First-principles data

r²SCAN run on Y2NiIn [P21/m] finished: theoretical density = 6.319 g/cc, average nearest-neighbor distance ⟨dNN⟩ = 2.819 Å, unit-cell edge length a = 6.133 Å, lattice parameter b = 4.802 Å, lattice parameter c = 6.813 Å, conventional unit cell angle β = 113.0 deg
rVV10 run on monoclinic C6H14Se5 [C2], under 3 GPa pressure (remark: doubtful) finished: directional harmonic mean hole mass ⟨1/mh*⟩⁻¹ = 0.932 m_e
r²SCAN run on hexagonal La5ZnPb3 [P63/mcm], -1.6% (0001) biaxial strain finished: volume per atom = 31.9 A^3/atom
r2SCAN+D3(BJ) run on C8H8I4 [P21/c], +3% uniaxial strain along [010] finished: electron effective mass m* = 1.85 m_e